Task: estimate the CCSD(T)//ωB97X-D3(BJ) result for the reaction Ir(SiH3)(CO)2(g) + e⁻ → Ir(CO)2(g) + SiH3⁺(g) + 2e⁻ (remark: not checked against measurements; includes a large, rough spin-orbit shift).
Answer: thermodynamic threshold energy at 0 K 11.00 eV

Task: estimate the r²SCAN-D4//ωB97X-D3(BJ) result for the gas-phase dissociative electron attachment e⁻ + SnCl2(OiPr) → SnCl2 + OiPr⁻ (remark: not checked against measurements).
Answer: thermodynamic threshold energy at 0 K -0.23 eV

Q: What does B2GP-PLYP-D3(BJ)//ωB97X-D3(BJ) give for the gas-phase ion-pair formation e⁻ + HfEtCl → HfEt⁺ (rearranged) + Cl⁻ + e⁻ (remark: not checked against measurements; the spin-orbit correction may lower a closed shell slightly too much)?
A: The thermodynamic threshold energy at 0 K is 8.06 eV.

Q: What does PBE0-D3(BJ)//ωB97X-D3(BJ) give for the gas-phase ion-pair formation e⁻ + BiF3 → BiF2⁺ + F⁻ + e⁻ (remark: not checked against measurements)?
A: The thermodynamic threshold energy at 0 K is 9.82 eV.